| crystal | system | functional | remark | E_seg, 9th → 3rd layer, under a dimer row (negative if favorable) [eV] |
|---|---|---|---|---|
| clean Si(001)-2×1, strained by +1.5% in its plane | neutral Pb atom on Si's site, 2.44 nm² cell | rev-vdW-DF2//r2SCAN+rVV10 | r2SCAN+rVV10 missed its lab check; includes a rearrangement of the surface | -0.24 |